crystal  space group  system  functional  remark  result
Fr3CuAg2Sb2  C2/m, #12  -  HSE06 hybrid DFT  -  lattice constant a 11.88 angstrom; b-axis lattice constant 6.865 angstrom; lattice constant c 8.749 angstrom; theoretical density 6.298 g/cm³; mean nearest-neighbour distance 3.139 angstrom; angle between the a and c axes of the conventional cell 118.3 degrees
WMoC  Pca2_1, #29  under uniaxial strain of +1.6% in the [001] direction  optB88-vdW  -  average volume per atom 12.7 Å3/atom
Si3GeC4  Amm2, #38  -  HSE06 hybrid DFT  -  lattice constant a 3.107 angstrom; b-axis lattice constant 7.501 angstrom; lattice constant c 7.632 angstrom; theoretical density 3.827 g/cm³; mean nearest-neighbour distance 1.876 angstrom; shortest C–neighbor distance in the first coordination shell 1.865 angstrom
Cs2SCl4Br2  I4/mmm, #139  -  HSE06 hybrid DFT  -  compression modulus 9 GPa
Cs2InSb  P2_1/m, #11  under uniaxial strain of +1% in the [010] direction  revTPSS  doubtful  conduction-band effective mass 1.01 m_e
Ag3Rh3Ir6Al4  Cm, #8  at a pressure of 2 GPa  DFT (PBEsol)  -  density of electronic states g(E) within roughly 0.4 eV on either side of the Fermi level 0.851 states/eV per atom
ScInB2O6  R-3, #148  -  HSE06 hybrid DFT  -  conduction-band effective mass 0.66 m_e
RaAgSF  P4/nmm, #129  -  DFT (PBEsol)  -  elastic tensor component C13 46.98 GPa; elastic tensor component C33 75.27 GPa; elastic tensor component C44 32.85 GPa; νH 0.308; isotropic aggregate VP 3.539 km/s; speed of sound (shear waves, polycrystal) 1.863 km/s
BaPd2S4  P21/m  +1.6% biaxial strain in the (001) plane  DFT (PBEsol)  -  average volume per atom 21.7 Å3/atom
Ti3ZrBi2P2  P-6m2  at 2.5 GPa  MACE-MPA-0 (machine-learned potential)  -  average volume per atom 19.2 Å3/atom
AuInO2  P63/mmc  -  r2SCAN meta-GGA  -  theoretical density 9.630 g/cm³; mean nearest-neighbour distance 2.085 angstrom; lattice constant a 3.325 angstrom; lattice constant c 12.38 angstrom; ⟨dNN⟩ (In site, 6-fold coordination) 2.185 angstrom
Sc7Ge2Te2  Imm2  +1.5% uniaxial strain along [001]  r2SCAN meta-GGA  -  longest Te–X distance (X = first-shell neighbor) 3.081 angstrom; ⟨ε⊥⟩ -0.422 %
FePt5  C2/m, #12  -  DFT (PBEsol)  -  shortest Fe–neighbor distance in the first coordination shell 2.680 angstrom; longest Fe–X distance (X = first-shell neighbor) 2.739 angstrom
Ni3ZnO7  R-3  +1% biaxial strain in the (0001) plane  r2SCAN meta-GGA  -  average volume per atom 10.1 Å3/atom
wolframite-type InVO4  -  -  HLE17  doubtful  conduction-band effective mass 3.08 m_e
PtSn4-type IrSn4  -  under uniaxial strain of -1% in the [001] direction  DFT (PBEsol)  doubtful  density of electronic states g(E) within roughly 0.2 eV on either side of the Fermi level 0.387 states/eV per atom; strain energy per atom 1.005 meV per atom
LaSn2BiO6  R-3  +1% uniaxial strain along [11-20]  r2SCAN meta-GGA  -  theoretical electronic band gap 1.48 eV
RuNi6Cu  P4/mmm, #123  -  DFT (PBEsol)  -  density of electronic states g(E) within roughly 0.2 eV on either side of the Fermi level 1.551 states/eV per atom; spin polarization P close to the Fermi level -9.72 %; polycrystalline shear modulus in the Voigt-Reuss-Hill approximation 103.5 GPa; Young's modulus (Voigt–Reuss–Hill average) 270.9 GPa; elastic tensor component C11 324.4 GPa; elastic tensor component C12 192.9 GPa
V12W2SiGe  Fm-3, #202  -  PET-OMat-S (machine-learned potential)  -  compression modulus 195 GPa
SrMg5Te6  C2/m, #12  -  PET-MAD-S 1.6 (machine-learned potential)  -  average volume per atom 28.2 Å3/atom
Na4BaAs2  R-3m, #166  ε_biax = +3% in the (10-10) plane  HSE12  -  theoretical minimum direct energy gap 1.198 eV
SrTa2As2O11  Cm, #8  -  r2SCAN meta-GGA  -  average volume per atom 14.7 Å3/atom
Pb3CdTe4  R-3m, #166  -  HLE17  -  reciprocal of the direction-averaged inverse hole effective mass 0.291 m_e
Sb2TeO6  Aea2  -  DSH  -  theoretical electronic band gap 2.06 eV
CuZnTe2  P3m1  -  SevenNet-l3i5 (machine-learned potential)  -  lowest q = 0 optical phonon frequency ν_opt (minus sign if imaginary) 30.18 1/cm
UAs  P6_3/mmc, #194  -  DFT (PBEsol)  -  lowest q = 0 optical phonon frequency ν_opt (minus sign if imaginary) 38.90 1/cm
TmMg3  Pm-3m  -  rMS-RPBEl  doubtful: the run may have ended in a false, metastable or unconverged electronic or spin state  average volume per atom 26.8 Å3/atom
CoAgCu2  P2/m, #10  -  optB86b-vdW  -  density of electronic states g(E) within roughly 0.2 eV on either side of the Fermi level 0.842 states/eV per atom; mean Fermi velocity ⟨vF⟩ 3.071 10⁵ m/s; spin polarization P close to the Fermi level -61.81 %; max. atomic spin moment ms 1.447 μB
C26H18Se2  P-1  at 0.5 GPa  rVV10  doubtful: the cell isn't fully relaxed  lowest q = 0 optical phonon frequency ν_opt (minus sign if imaginary) 33.95 1/cm
Ag2CdGeSeTe3  P1, #1  -  HSE06 hybrid DFT  doubtful: it includes the strain energy of another functional's geometry  relative energy taking the Cm atomic ordering with 50% unlike-species pairs as zero -0.230 meV per atom
CuCaAlSe3  Cm  -  DFT (PBEsol)  -  theoretical minimum direct energy gap 0.735 eV
Sc3Cu4  I4/mmm, #139  -  GAM  -  net spin moment 0.06 Bohr magnetons per atom